Computed values

Task: estimate the r2SCAN+rVV10 result for Mo(C6H6)2 adsorbed on a full inhibitor layer of (dimethylamino)trimethylsilane (bound by SiMe3(NMe2) → SiC5H14N* + ½ H2; 2.0 per nm²), less one molecule per cell, on bare tungsten(110) (1.48 nm² supercell).
Answer: shortest distance from the molecule's Mo to the surface's W 2.82 Å, shortest distance from the molecule's C to the surface's W 2.13 Å, height of the precursor's Mo above the undisturbed layer's top heavy atom -2.4 Å and net Bader charge of the adsorbed molecule -1.84 e